First-principles data

compound	symmetry	case	functional	substitution energy [eV]
hexagonal B4ReRu	P-6m2	Mn substitutional on Ru (Mn_Ru), sublattice concentration 1/4	r2SCAN	0.32